Computed values

1. Mn₁₄FeCo (P4/mmm), neutral Mn vacancy (site 4 of 5), 32-atom supercell: r2SCAN (remark: doubtful: the cell may not be fully relaxed) average displacement of first-nearest-neighbor atoms away from the defect site -0.056 Å, largest host-atom relaxation distance 0.179 Å
2. TlGeVCl₆ (P312), neutral Cl vacancy, 27-atom supercell: r2SCAN average displacement of first-nearest-neighbor atoms away from the defect site 0.107 Å, largest host-atom relaxation distance 0.421 Å